First-principles data

fluorite-type SnO<sub>2</sub>, (311)-oriented surface
functional: PBE
surface energy σ: 0.54 J/m²

Bi2O2S [Pnnm]
functional: HSE06
calculated minimum direct energy gap: 1.94 eV

InP with a dopant density of 3 × 10¹⁶ cm⁻³ over a thickness of 1.06 µm
functional: band-to-band tunnelling in the simulated diode, from HSE06-matched PBE bands
log10 of the tunneling current density at breakdown: -9.35 A/cm²

29 nm of Si with 3×10¹⁹ cm⁻³ P on 2×10¹⁷ cm⁻³ B, after 0.014 s at 1250 °C with 2 times the interstitials
functional: VASP (r2SCAN) with the Fermi model
R<sub>sh</sub>: 833 Ω/sq
active surface doping concentration: 2.96 10¹⁹ cm⁻³

trigonal InAlTeO<sub>6</sub> [P312, #149]
functional: r2SCAN
net magnetic moment μ: 0.00 Bohr magnetons per atom

orthorhombic ruthenium iridium silicide (RuIrSi) [Pnma, #62], (013)-oriented surface
functional: learned potential, on a structure that it relaxed and DFT didn't
MLIP adsorption energy E<sub>ads</sub> of N at the MLIP-relaxed geometry: -0.45 eV
MLIP adsorption energy E<sub>ads</sub> of O at the MLIP-relaxed geometry: -0.17 eV
MLIP adsorption energy difference (N minus O) at MLIP-optimized geometries: -0.28 eV

Cd4TeS3 [P-43m]
functional: r2SCAN+rVV10, with faces that a learned potential relaxed and DFT didn't
5 nm particle formation energy from slabs optimized with a machine learning potential rather than DFT: -0.578 eV per atom

NaAu4Pb [F-43m]
functional: r2SCAN
net magnetic moment μ: 0.00 Bohr magnetons per atom

cubic lithium barium neptunium oxide (LiBa<sub>2</sub>NpO<sub>6</sub>) [Fm-3m, #225]
functional: r2SCAN+rVV10
density: 7.08 g/cm³
signed distance to the hull of all other phases (positive above): -31 meV per atom
cohesive energy: 5.80 eV per atom

trigonal Na-La compound NaLa [P-3m1, #164]
functional: BEEF-vdW
net magnetic moment μ: 0.00 Bohr magnetons per atom

LiBC [P63/mmc]
functional: r2SCAN+rVV10
density: 2.18 g/cm³
cohesive energy: 5.66 eV per atom

rhombohedral CdAlAsSe [R3m, #160]
functional: r2SCAN+rVV10
net magnetic moment μ: 0.00 Bohr magnetons per atom

10-µm-thick 2H-SiC drift layer doped to 1 × 10¹⁶ cm⁻³
functional: PBEsol
energy above the parent binary compounds: 0.6 meV per atom

tetragonal Ba-Pt-Zn compound BaPtZn [P4/nmm, #129]
functional: r2SCAN+rVV10
net magnetic moment μ: 0.00 Bohr magnetons per atom

orthorhombic lanthanum yttrium selenide (LaYSe<sub>3</sub>) [Pnma, #62]
functional: HSE06
calculated minimum direct energy gap: 2.35 eV

Re2RuOs2 [Ama2]
functional: r2SCAN
calculated energy band gap: 0.00 eV